Computed values

When ordered Ta₀.₅Nb₀.₅B [Pmmn] is calculated with DFT-PBE, the volume is 11.4 A^3/atom. When Pa₂Re [R-3m] is calculated with optB86b-vdW, the volume is 21.0 A^3/atom. We ran r2SCAN+U on TiWCl₆ [C2] and found that its volume is 25.8 A^3/atom. We ran DFT-PBEsol on KAg(CO₃)F [Pmc2₁] and found that its volume is 14.6 A^3/atom. We ran vdW-DF-cx on Sm(OH)₂F [Pm] and found that its volume is 10.1 A^3/atom. We ran DFT-r2SCAN on KPbSb [P6₃/mmc] and found that its volume is 32.7 A^3/atom. When Zr₂TiSi₆ [Cmcm] is calculated with DFT-PBE, the volume is 16.0 A^3/atom. When FeAsSe [P212121] is calculated with DFT-r2SCAN, the volume is 16.2 A^3/atom. We ran DFT-r2SCAN on Na₃MgNbO₅ [P1] and found that its volume is 11.7 A^3/atom. We ran DFT-PBE on Ta₂WC [P6₃/mmc] and found that its volume is 14.7 A^3/atom. We ran DFT-r2SCAN on CsKP₄O₁₁ [C2] and found that its volume is 19.7 A^3/atom. We ran r2SCAN+rVV10 on K₄WO₄Te [Pm] and found that its volume is 24.6 A^3/atom.